Computed values

We ran r²SCAN+rVV10 on ZnAl2Se2S2 in C2 and found that its cell volume per atom is 22.1 Å³/atom.
We ran r2SCAN on the (0001) facet of Sc9Al3N2 in P-3m1 (remark: on (0001), next to Al and Sc) and found that its final-state energy for H2 dissociation onto adjacent sites (r2SCAN) is -1.67 eV.